First-principles data

AuBa₂Cu (R3m) by PET-OMAD-S (machine-learned potential) => frequency of the lowest Γ-point optical mode (negative values denote imaginary frequencies) 49.11 cm^-1
double perovskite La₂NaO₆Ta by r²SCAN => frequency of the lowest Γ-point optical mode (negative values denote imaginary frequencies) 62.58 cm^-1, orientationally averaged electronic relative permittivity εr,∞ 4.197, polarization-averaged long-wavelength refractive index 2.049
2H-Ag, [112̄0], [0001] shear strain component = +2.25% by HSE06 => frequency of the lowest Γ-point optical mode (negative values denote imaginary frequencies) 68.90 cm^-1
Se₃Sr₂ (I4₁md), P = 2 GPa by PET-OMat-S (machine-learned potential) => frequency of the lowest Γ-point optical mode (negative values denote imaginary frequencies) 27.80 cm^-1
Hf2V2C3N (Pmmm) by PET-OMAD-S (machine-learned potential) => frequency of the lowest Γ-point optical mode (negative values denote imaginary frequencies) 128.2 cm^-1
AlIr₂Nb (Fm3̄m) by r²SCAN => frequency of the lowest Γ-point optical mode (negative values denote imaginary frequencies) -120.7 cm^-1
CaHe2SnF6 (Fm-3m) by PBEsol => frequency of the lowest Γ-point optical mode (negative values denote imaginary frequencies) 41.38 cm^-1, orientationally averaged electronic relative permittivity εr,∞ 1.972, polarization-averaged long-wavelength refractive index 1.404, optical birefringence (extraordinary minus ordinary) 0.000
BeZn3STe3 (R3m) by PET-OMat-S (machine-learned potential) => frequency of the lowest Γ-point optical mode (negative values denote imaginary frequencies) 57.51 cm^-1
CInTiV (P3̄m1) by PET-OMAD-S (machine-learned potential) => frequency of the lowest Γ-point optical mode (negative values denote imaginary frequencies) 66.37 cm^-1
PdNiAuIn (Pmmm) by HSE06 => frequency of the lowest Γ-point optical mode (negative values denote imaginary frequencies) 90.88 cm^-1
Al₄NbZr (F4̄3m) by MACE-MPA-0 (machine-learned potential) => frequency of the lowest Γ-point optical mode (negative values denote imaginary frequencies) 103.2 cm^-1
Al₂As₃In₃P₂ (R3m) by r²SCAN => frequency of the lowest Γ-point optical mode (negative values denote imaginary frequencies) 37.35 cm^-1